Computed values

Q: What does r2SCAN give for Ho(SO4)F (Pnma) (remark: 4f levels left out)?
A: The calculated minimum direct energy gap is 7.06 eV.

Task: estimate the r2SCAN+U+rVV10 result for MgV2Br6 (magnesium vanadium bromide) (C2/m).
Answer: calculated minimum direct energy gap 3.08 eV

Q: What does HSE06 give for Sb2(SO4)3 (R-3c)?
A: The calculated minimum direct energy gap is 5.14 eV, the calculated electronic band gap E_g with SOC included is 4.96 eV and the calculated E_g^dir (with SOC) is 4.97 eV.

Q: What does r2SCAN+rVV10 give for La2CuScTe5 (lanthanum copper scandium telluride) (Cmc2_1)?
A: The calculated minimum direct energy gap is 0.30 eV and the calculated electronic band gap E_g with SOC included is 0.21 eV.

Task: estimate the HSE06 result for C14H14IN3O3S (P-1).
Answer: calculated minimum direct energy gap 3.60 eV, calculated electronic band gap E_g with SOC included 3.60 eV and calculated E_g^dir (with SOC) 3.60 eV

Q: What does HSE06 give for C14H11BrN2O4 (P-1)?
A: The calculated minimum direct energy gap is 2.60 eV and the calculated electronic band gap E_g with SOC included is 2.58 eV.

Task: estimate the HSE06 result for Mg4NCl5 (C2/m).
Answer: calculated minimum direct energy gap 4.82 eV and calculated electronic band gap E_g with SOC included 4.82 eV

Q: What does HSE06 give for Cd2Ge7O16 (P-4b2)?
A: The calculated minimum direct energy gap is 4.36 eV and the calculated electronic band gap E_g with SOC included is 4.30 eV.

Task: estimate the r2SCAN+rVV10 result for Li3Pm2DyTe6 (lithium promethium dysprosium telluride) (C2/m) (remark: 4f levels left out).
Answer: calculated minimum direct energy gap 1.73 eV, calculated electronic band gap E_g with SOC included 0.83 eV and calculated E_g^dir (with SOC) 1.65 eV

Task: estimate the HSE06 result for Co3NbO8 (Cc).
Answer: calculated minimum direct energy gap 2.23 eV

Task: estimate the HSE06 result for HgIn4Se3 (mercury indium selenide) (Pmn2_1).
Answer: calculated minimum direct energy gap 0.26 eV, calculated electronic band gap E_g with SOC included 0.16 eV and calculated E_g^dir (with SOC) 0.24 eV

Task: estimate the r2SCAN+rVV10 result for Tl3Sc3TiSe8 (thallium scandium titanium selenide) (R-3m).
Answer: calculated minimum direct energy gap 0.11 eV and calculated electronic band gap E_g with SOC included 0.05 eV

Q: What does HSE06 give for Ca2MnTaO6 (calcium manganese tantalum oxide) (P2_1/m)?
A: The calculated minimum direct energy gap is 2.47 eV and the calculated electronic band gap E_g with SOC included is 2.45 eV.

Task: estimate the HSE06 result for K2SrThSe4 (potassium strontium thorium selenide) (P2/m).
Answer: calculated minimum direct energy gap 2.75 eV, calculated electronic band gap E_g with SOC included 2.67 eV and calculated E_g^dir (with SOC) 2.67 eV

Task: estimate the GW (G0W0 from r2SCAN) result for ZnIn4P4S (R3m).
Answer: calculated minimum direct energy gap 1.45 eV, quasiparticle weight at the valence band maximum 0.76, spectral weight of the quasiparticle peak at the CBM 0.79, calculated electronic band gap E_g with SOC included 1.42 eV and calculated E_g^dir (with SOC) 1.42 eV

Task: estimate the HSE06 result for Ba2PuAmO6 (Fm-3m).
Answer: calculated minimum direct energy gap 2.55 eV

Q: What does HSE06 give for CsOsHBr6 (P-1)?
A: The calculated minimum direct energy gap is 1.43 eV.

Q: What does HSE06 give for KCu3Te2 (potassium copper telluride) (C2/m)?
A: The calculated minimum direct energy gap is 1.36 eV, the calculated electronic band gap E_g with SOC included is 1.27 eV and the calculated E_g^dir (with SOC) is 1.27 eV.

Q: What does HSE06 give for C5H4O2 (Pna2_1)?
A: The calculated minimum direct energy gap is 4.12 eV and the calculated electronic band gap E_g with SOC included is 4.01 eV.

Q: What does HSE06 give for Ag3MnBr8 (silver manganese bromide) (C2/m)?
A: The calculated minimum direct energy gap is 0.66 eV.

Task: estimate the HSE06 result for LaMnS3 (lanthanum manganese sulfide) (Pnma).
Answer: calculated minimum direct energy gap 0.45 eV

Task: estimate the HSE06 result for CsCr5Se8 (cesium chromium selenide) (C2/m).
Answer: calculated minimum direct energy gap 1.21 eV

Task: estimate the HSE06 result for C8H16Au2N8Ni (C2/m).
Answer: calculated minimum direct energy gap 2.74 eV and calculated electronic band gap E_g with SOC included 2.65 eV

Q: What does HSE06 give for Ba2Mn2AlF11 (barium manganese aluminum fluoride) (P3_2)?
A: The calculated minimum direct energy gap is 5.38 eV.

Q: What does HSE06 give for HgCd2O3 (mercury cadmium oxide) (Imm2)?
A: The calculated minimum direct energy gap is 0.31 eV, the calculated electronic band gap E_g with SOC included is 0.25 eV and the calculated E_g^dir (with SOC) is 0.25 eV.

Q: What does HSE06 give for LaPuH2I4 (P-6m2)?
A: The calculated minimum direct energy gap is 2.88 eV.

Task: estimate the HSE06 result for CaEuH2Br2 (P4mm).
Answer: calculated minimum direct energy gap 2.83 eV

Task: estimate the HSE06 result for C5H6ClN3O3 (P2_1/c).
Answer: calculated minimum direct energy gap 3.76 eV and calculated electronic band gap E_g with SOC included 3.69 eV

Task: estimate the HSE06 result for Pr4N2Te3 (Pnma) (remark: 4f levels left out).
Answer: calculated minimum direct energy gap 1.57 eV, calculated electronic band gap E_g with SOC included 1.32 eV and calculated E_g^dir (with SOC) 1.53 eV

Q: What does HSE06 give for Na5CaH7 (Cmcm)?
A: The calculated minimum direct energy gap is 4.37 eV and the calculated electronic band gap E_g with SOC included is 4.19 eV.

Task: estimate the HSE06 result for V2Se9 (C2/c).
Answer: calculated minimum direct energy gap 1.74 eV

Task: estimate the HSE06 result for CaC2 (calcium carbide) (I4/mmm).
Answer: calculated minimum direct energy gap 3.75 eV and calculated electronic band gap E_g with SOC included 2.61 eV